First-principles data

Formula  Symmetry  Method  ΔHf [eV atom⁻¹]
PtW  P4/mmm, tetragonal  r2SCAN meta-GGA  -0.16